Calculated properties

an O vacancy near the interface of amorphous SiO2 on β-Ga2O3(-201), 0.9 Å into the β-Ga2O3 from interface 2, at a site bonded to 3 Ga by HISS (remark: one site in one model; a metastable level in HSE06; not converged with the cell's size; the same calculation in HSE06 missed its lab check) -> Fermi-level position of the +2/+1 charge-state crossover above the β-Ga₂O₃ VBM 3.65 eV